Computed values

Compound; Case; Theory; Remark; Thermodynamically stable charge state for all Fermi levels in the Si0.5Ge0.5 gap [e]
Si dangling bond (backed by three O) with P in place of the Si near the interface of SiO2 on Si0.5Ge0.5(001) strained to Si; 3.2 Å into the a-SiO2 from interface 2; DFT-HSE06; "one site in one model; shallow levels aren't counted"; 0.00